Formula  Symmetry  Theory  Calculated smallest valence-to-conduction band separation at the same k-point [eV]
ordered SO3I2Cl2  P-1  HSE06 hybrid DFT  2.87